Calculated properties

* ScTaRuIr (F-43m, no. 216), zirconium on the tantalum site, substitution level 1/8: HSE density of states N(E) averaged over approximately E_F ± 0.4 eV 0.626 states/eV per atom
* Zr4CuAs (P4/mcc, no. 124): HISS density of states N(E) averaged over approximately E_F ± 0.4 eV 0.651 states/eV per atom
* Hf2GaC (P63/mmc, no. 194): optB88-vdW density of states N(E) averaged over approximately E_F ± 0.4 eV 0.316 states/eV per atom
* Ti2Pd9Ge (P4/mmm, no. 123), lithium on the palladium site (site 3 of 4), substitution level 1/36: HSE density of states N(E) averaged over approximately E_F ± 0.4 eV 0.232 states/eV per atom